First-principles data

Sn₃S₂Se₄ in P3m1, no. 156 by rVV10 -> softest optical mode frequency at q = 0 (negative if unstable) 21.42 1/cm
AuInAg₂ in P4/mmm, no. 123 by N12 -> volume per atom 18.5 A^3/atom
SrOs2O6 in P-31m by r2SCAN meta-GGA -> volume per atom 13.9 A^3/atom
Ru2Si3 in I4/mmm by HSE06 hybrid DFT -> softest optical mode frequency at q = 0 (negative if unstable) 129.3 1/cm
CdZnGeS4 in I-4 by mBEEF -> volume per atom 23.3 A^3/atom
HfZr₂Pd in P4/mmm, no. 123 by DFT (PBEsol) -> bulk modulus K 127 GPa
HfTi3N4 in Pmmm by r2SCAN meta-GGA -> E_form -1.91 eV atom⁻¹
Cs₂K₃NaH₄F₂ in C2, no. 5 by r2SCAN meta-GGA -> crystallographic density Dx 2.652 g/cm^3, average nearest-neighbour interatomic distance 2.554 Å, lattice constant a 6.534 Å, unit-cell parameter b 13.51 Å, unit-cell parameter c 6.540 Å, conventional unit cell angle β 103.5 deg